AgBSe₂ (space group I4̄2d) by HSE06+D3 → volume per atom 18 Å³ per atom
half-Heusler ScPdBi by r²SCAN → ΔE (ZrBeSi-type phase − this phase) 273 meV atom⁻¹